Task: estimate the DD-RSH-CAM result for delafossite AlCuO$_{2}$ in No. 166 (ε_[11-20] = +1.6%, uniaxial).
Answer: theoretical direct band gap 5.312 eV

Task: estimate the SCAN result for Ca2AuN in R3m, No. 160 (at the lattice parameters of Sr2AuN).
Answer: theoretical direct band gap 0.954 eV